DFT results

| Compound | Space group | Case | Functional | Remark | Result |
|---|---|---|---|---|---|
| ordered Ga₀.₇₅Al₀.₂₅N | P3m1 | -0.8% uniaxial strain parallel to [0001] | r²SCAN | - | harmonic average of the effective mass of holes over crystal directions 0.696 m₀; energy relative to the unstrained structure 0.856 meV atom⁻¹; stress along the uniaxial loading direction (positive for tension) -2.898 GPa |
| Cr2Fe3Ni4 | C2/m | - | PBEsol | doubtful | density of states within about 0.2 eV of the Fermi energy 1.028 states/eV per atom; spin polarization near the Fermi level -29.41 %; maximum atom-resolved spin moment 2.184 Bohr magnetons |
| TaCoIrAl₅ | P1 | - | HSE06 | - | density of states within about 0.4 eV of the Fermi energy 0.313 states/eV per atom |
| UBi₂O₆ | P3̄m1 | +1.5% (0001) biaxial strain | PBEsol | - | ε(0) 43 |
| TiPt2Al5 | I4/mmm | +2.4% uniaxial strain along [100] | PET-OMAD-S (machine-learned potential) | - | energy relative to the unstrained structure 3.686 meV atom⁻¹; stress along the uniaxial loading direction (positive for tension) 3.368 GPa |
| RuIrO₄ | Cmmm | +1% uniaxial strain parallel to [010] | rSCAN | - | density of states within about 0.2 eV of the Fermi energy 0.448 states/eV per atom; energy relative to the unstrained structure 1.281 meV atom⁻¹; stress along the uniaxial loading direction (positive for tension) 4.357 GPa |
| MgPt₄PdSb | P4/mmm | - | MACE-MPA-0 (machine-learned potential) | - | volume per atom 17 A^3/atom |
| Mg2SnSe4 | Fd-3m | +1.6% biaxial strain in the (001) plane | MN15 | - | computed E_g 2.0 eV |